Simulation summary

Na₂In₃Bi₃ (space group P3m1, no. 156) by PBEsol -> volume 32.0 Å³/atom
(101̄7) La₂SbSe surface (space group R3̄m, no. 166) by r2SCAN -> work function 2.91 eV
FeTa₃N₆ (space group P1̄, no. 2) by r2SCAN -> largest atomic moment 3.46 μB, magnetisation 0.00 T, lead of parallel spins over the best other order -194 meV per magnetic atom
Sc₂WN₄ (space group P6̄m2, no. 187) by r2SCAN -> formation energy -1.09 eV/atom
Y₃Al₃V₂O₁₂ (space group Ia3̄d, no. 230) by r²SCAN+U (remark: not an altermagnet) -> spin polarisation of a current along its best direction 0.00 %, largest altermagnetic splitting 0.00 eV, mean altermagnetic splitting 0.000 eV
CaZnUO₅ (space group I4/mmm, no. 139) by r2SCAN -> formation energy -2.75 eV/atom
ThMn₂Al₂ (space group I4/mmm, no. 139) by r2SCAN -> density 6.61 g/cm³, energy above competing phases 44 meV/atom, cohesive energy 4.21 eV/atom, states at Fermi level 0.45 per eV per atom
ZnMoN₂ (space group P6₃/mmc, no. 194) by r2SCAN -> formation energy -0.42 eV/atom
Ni₂GaAlS₅ (space group P3m1, no. 156) by r²SCAN+rVV10 -> magnetic moment 0.00 μB/atom
La₄SbO₄I (space group Cmmm, no. 65) by r²SCAN+D4 -> formation energy -3.17 eV/atom
CuTiTeO₅ (space group P2₁2₁2₁, no. 19) by r²SCAN+rVV10 -> magnetic moment 0.00 μB/atom
SrY₂ZnO₅ (space group Pna2₁, no. 33) by r²SCAN+rVV10 -> formation energy -3.21 eV/atom
HoFeC (space group P4₂/mmc, no. 131) by r2SCAN -> formation energy -0.32 eV/atom
monoclinic MoO2 (space group P21/c), (011) surface by r2SCAN -> surface energy 1.65 J/m2
Bi₂PdHfSe₆ (space group P2₁/m, no. 11) by r²SCAN+rVV10 -> computed least direct gap 0.76 eV
Cu2PtSi (space group Pmmn) by r2SCAN -> formation energy -0.29 eV/atom